DFT results

## AgAuCuGa2 in Fmm2, no. 42
DFT (LDA) results
remark: doubtful: it includes the strain energy of another functional's geometry
excess enthalpy over a mechanical mixture of I4mm Ag2CuGa2 and I4mm Au2CuGa2: -21.41 meV atom⁻¹

## theta-tantalum nitride, Sc_Ta, 1 in 18
DFT (r2SCAN) results
unit cell dimension a: 2.943 Å
c-axis length: 2.878 Å
average nearest-neighbor distance at the 6-coordinate dopant site: 2.266 Å
per-atom volume change ΔV/V_0: 0.261 %